Computed values

1. spinel CdSc2S4: r²SCAN bandgap pressure coefficient α_P -15.1 meV/GPa, computed dE_g/d ln V 1.16 eV, computed slope of the minimum direct gap vs. ln(V/V_0) 1.16 eV, bulk modulus −V(∂P/∂V) 76.9 GPa
2. PtCdSn (R-3m): r²SCAN N(E_F) including spin-orbit coupling 0.38 per eV per atom
3. YOBr (P4/nmm): HSE computed minimum vertical gap between the valence and conduction bands 5.64 eV, bandgap calculated with spin–orbit coupling (SOC) 5.52 eV, computed spin-orbit-corrected direct band-gap energy 5.52 eV
4. Sr2YPt4Sn3 (P-4m2): r²SCAN electronic density of states at the Fermi level N(E_F) 0.42 per eV per atom